Crystal, Symmetry, System, Theory, Result, expt.
LuTaO4, "P2/c, No. 13", -, HSE06 hybrid DFT, lowest optical phonon at the zone centre (negative if imaginary) 85.29 cm⁻¹, -
Nb2Mn3Si, "R-3m, No. 166", -, MACE-MPA-0 (machine-learned potential), lowest optical phonon at the zone centre (negative if imaginary) 97.63 cm⁻¹, -
ordered In0.25Ga0.5Al0.25As, "I-4, No. 82", -, SOGGA, lowest optical phonon at the zone centre (negative if imaginary) 65.35 cm⁻¹, -
InAl3N3As, "P3m1, No. 156", -, r2SCAN meta-GGA, lowest optical phonon at the zone centre (negative if imaginary) 81.70 cm⁻¹, -
ordered Cd0.75Hg0.25S0.5Se0.5, "R3m, No. 160", -, DFT (PBEsol), lowest optical phonon at the zone centre (negative if imaginary) 23.92 cm⁻¹, -
Sr2YAgSe4, "P2/m, No. 10", pressure: 2 GPa, r2SCAN meta-GGA, lowest optical phonon at the zone centre (negative if imaginary) 31.04 cm⁻¹; mean electronic relative permittivity 6.158; long-wavelength refractive index (mean over directions) 2.481, -
MgYIr2In2, "P-3m1, No. 164", -, HSE12s, lowest optical phonon at the zone centre (negative if imaginary) 50.29 cm⁻¹, -
NbRuNiCu, Pmmm, -, MACE-MPA-0 (machine-learned potential), lowest optical phonon at the zone centre (negative if imaginary) 139.2 cm⁻¹, -
KPN2, Fd-3m, -, MACE-MPA-0 (machine-learned potential), lowest optical phonon at the zone centre (negative if imaginary) -199.7 cm⁻¹, -
Zn3Se2Te, "Imm2, No. 44", "(001) biaxial strain, ε = +1.5%", DFT (PBEsol), lowest optical phonon at the zone centre (negative if imaginary) 59.14 cm⁻¹, -
ordered IrNiGe0.5Si0.5, "P4mm, No. 99", -, PET-OMat-S (machine-learned potential), lowest optical phonon at the zone centre (negative if imaginary) 87.19 cm⁻¹, -
monoclinic ZrO2, -, -, r2SCAN meta-GGA, lowest optical phonon at the zone centre (negative if imaginary) 102.2 cm⁻¹; mean lattice thermal conductivity at 300 K 10.42 W/(m K); mean lattice thermal conductivity at 300 K with a single isotope of each element 10.53 W/(m K), "thermal conductivity = 7.1 W/(m K) (monoclinic, ceramic, 298 K)"